[optB88-vdW] Au₅Ta [No. 189], (101̄0) face, 17.1 Å thick: work function = 5.19 eV
[GGA-PBEsol] Ca₂Cu₄Mg [No. 140], (101) face, 6.0 Å thick: work function = 3.50 eV
[HSEsol] Fe3As [Pm-3m], (111) surface, 6.2 Å film (remark: doubtful): work function = 4.48 eV
[GGA-PBEsol] InAlSe2 [I4/mcm], (100) surface, 8.1 Å film: work function = 5.08 eV
[GGA-PBEsol] ZrAgAl, (001) film, about 11 Å thick (on the ordered crystal's own axes): work function = 4.01 eV
[GGA-PBEsol] C₂Nb₃P₂Ti [No. 156], (112̄0) face, 6.5 Å thick: work function = 4.09 eV
[BLYP] HfZrSnS6, Bi substituting for Sn in a sheet, 1 in 4: work function = 6.41 eV
[DFT-LDA] ScZrIn [I4mm], (100) surface, 4.9 Å film: work function = 2.99 eV
[vdW-DF] NbTa₆ [No. 148], (112̄0) face, 12.3 Å thick: work function = 3.85 eV
[GGA-PBEsol] Ag₃Au₄Pd, (100)-oriented film, ~10 Å thick ({110} of the parent tetragonal lattice): work function = 4.93 eV
[GGA-PBEsol] Ag₃S₃Te [No. 11], (001) face, 8.1 Å thick: work function = 4.88 eV
[r²SCAN] Ca3InGa, (001) film, about 8 Å thick ({110} on the underlying tetragonal axes): work function = 3.20 eV
[r²SCAN] AgAuNi₂Sn₄ [No. 12], (010) face, 4.1 Å thick: work function = 4.55 eV
[GGA-PBEsol] Sc2PBi [P63/mmc], (11-20) surface, 7.6 Å film: work function = 3.79 eV
[HSE] Cu₂GaY₂ [No. 15], (100) face, 9.1 Å thick: work function = 2.68 eV
[GGA-PBEsol] Pt₇Ti [No. 139], (100) face, 9.7 Å thick: work function = 5.38 eV